At the HSE06 level, PbCd3Se2Te2 (space group Cm) shows a hole mass (harmonic mean over directions) of 0.648 m_e.
According to PBEsol, the calcium magnesium selenide CaMg3Se4 (space group Pm-3m) has a hole mass (harmonic mean over directions) of 0.320 m_e, a shear modulus (Hill average) of 40.06 GPa, a Young's modulus (Hill average) of 98.54 GPa, a highest zone-centre vibration of the computed cell of 264.6 cm⁻¹, an energy of mixing from MgSe and CaSe in the Fm-3m structure of 47.82 meV/atom and a Poisson's ratio (Hill average) of 0.230.
According to r2SCAN+D3(BJ), Ac2SeSBr2 (space group P-4m2) has a hole mass (harmonic mean over directions) of 0.821 m_e.
According to HSE06, Cs4Sn4Br5Cl7 (space group Pm) has a hole mass (harmonic mean over directions) of 2.145 m_e and a highest zone-centre vibration of the computed cell of 268.6 cm⁻¹.
According to OFR2, Mg4TeS2Se (space group Pmm2) (remark: doubtful) has a hole mass (harmonic mean over directions) of 0.693 m_e.
According to PBEsol, the rubidium lutetium telluride RbLuTe2 (space group P6_3/mmc) has a hole mass (harmonic mean over directions) of 0.342 m_e, a shear modulus (Hill average) of 18.38 GPa, a Young's modulus (Hill average) of 45.93 GPa, an elastic constant C11 of 53.64 GPa and an elastic constant C12 of 19.28 GPa.
According to r2SCAN+D3(BJ)-ATM, Rb2TlSbO4 (space group Imm2) has a hole mass (harmonic mean over directions) of 1.231 m_e.
According to r2SCAN, the magnesium copper phosphide MgCuP (space group F-43m) has a hole mass (harmonic mean over directions) of 0.277 m_e.